Computed values

According to r²SCAN+rVV10, the reaction Si-O + H2O → Si-OH + H-O of one molecule with one Si-O bond in Y₂Si₂O₇ in non-crystalline form (at one 1.64 Å bond picked as typical, with the attacked Si bonded to 4 O, and the leaving O to 1 Si and 2 Y at angles of 97° and 124° to the bond) (remark: a learned potential made the glass; other bonds change too; the highest of 2 saddles; a higher saddle may lie on the way) has a zero-point energy (ZPE) contribution to the transition state energy, referenced to the isolated molecule and the empty glass of 0.06 eV.
According to r2SCAN meta-GGA, lithium interstitial migration in TiSi₂ (Fddd, orthorhombic) (axes a < b < c) has a lithium Bader net charge in the minimum-energy state of 0.74 e, a Li magnetic moment in the lowest-energy configuration of 0.0 μ_B, a defect-induced volume change upon relaxation, lowest-energy state of 12.7 Å3, a minimum Li-Si distance in the ground state of 2.04 Å and a minimum Li-Ti distance in the ground state of 2.53 Å.
At the TASK on r²SCAN geometries level, Zn-doped GaN (P63mc, 2.78% of Ga sites substituted, 1.2×10²¹ cm⁻³) (periodic array of neutral dopants, at the undoped r2SCAN lattice, no spin-orbit coupling) (remark: not checked against measurements) shows a hole–dopant coupling strength (RMS matrix element × cell volume, Δk = 0.61 Å⁻¹, 0.17 eV from the VBM) of 57 eV Å³.
According to rev-vdW-DF2//r²SCAN+rVV10, the reaction Mo(PhEt)2 → Mo(PhEt)* + PhEt* (Mo(PhEt)2 = bis(ethylbenzene)molybdenum) at a full inhibitor layer of acetic acid (bound by AcOH → C2H3O2* + ½ H2; 5.6 per nm²) on bare TiN(100) (1.78 nm² cell) (remark: not checked against measurements; from a constrained structure, not a true saddle; its electronic state is in doubt) has a transition-state energy relative to the separated reactants of 6.77 eV, an energy barrier with respect to the adsorbed state of 7.17 eV and a shift of the transition-state energy by the inhibitor, inhibited less uninhibited surface, each at its best site of 6.56 eV.
At the ωB97M-V//ωB97X-D3(BJ) level, the reaction of In(CH₃)₃ with SiHCl₃ to form In(SiCl₃)(CH₃)₂ and CH₄ in the gas phase shows an Eckart tunneling correction factor for the highest transition state at 100 °C of 5.8, an Eckart tunneling correction factor for the highest transition state at 200 °C of 2.6, an Eckart tunneling correction factor for the highest transition state at 300 °C of 1.9 and an Eckart tunneling correction factor for the highest transition state at 400 °C of 1.5.
At the r²SCAN-D4//ωB97X-D3(BJ) level, the gas-phase dissociative electron attachment e⁻ + Ir(MeCp)(chd) → Ir(chd)⁻ + MeCp (chd: 1,3-cyclohexadiene) (remark: not checked against measurements) shows a thermochemical threshold at 0 K of 4.45 eV.
At the RPBE//r²SCAN+rVV10 level, the ligand transfer F* + Hacac → acac* + HF, which hands acac to a top Al atom (originally bonded to 2 O and 2 F) on a-Al₂O₃ surface, F surface density 7.2 nm⁻² (1.11 nm² cell) (remark: not checked against measurements; one patch of a glass that a learned potential made; the surface is metastable, as it has a lower form) shows a ΔE_ads before reaction (negative if bound) of -0.91 eV, a ΔE (separated reactants → separated products) of 0.04 eV, a reaction energy from the separated reactants to the adsorbed products, before desorption of 0.47 eV, a desorption energy (E_des) of the gas-phase product of -0.43 eV and a reaction energy ΔE = E(separated products) − E(separated reactants), lowest-energy surface structure found of 0.20 eV.
According to HSE06 hybrid DFT, Ge on In's site beside a vacancy of Se in free-standing monolayer InSe (remark: such sites, shapes and spins missed their lab check) has a total magnetic moment (spin only) in charge state 0 of 1 μ_B, a separation between the Ge atom and its closest neighbour, Se, for q = 0 of 2.50 Å, a Bader charge on Ge (q = 0) of 0.32 e, a total magnetic moment (spin only) in charge state -1 of 0.0 μ_B, a separation between the Ge atom and its closest neighbour, Se, for q = -1 of 2.52 Å and a Bader charge on Ge (q = -1) of 0.35 e.